compound	symmetry	case	functional	volume [Å^3/atom]
MgS6SeZn6	R3m	+1% biaxial strain parallel to (0001)	r2SCAN	20.7
BrNSn	R-3m	-	r2SCAN+D3(BJ)	18.8
In4AlAs5 (indium aluminum arsenide)	Cm	-	r2SCAN	27.2
RbHfBr3 (rubidium hafnium bromide)	P63/mmc	-	r2SCAN	31.4
KNa2P	Pmmn	-	PBEsol	27.5
MgZnO2 (magnesium zinc oxide)	Pna21	-	PBEsol	11.9
ZrRuCo4	F-43m	+2% biaxial strain in the (001) plane	PBEsol	12.7
AlGeO6Ta	P42nm	-	OFR2	10.0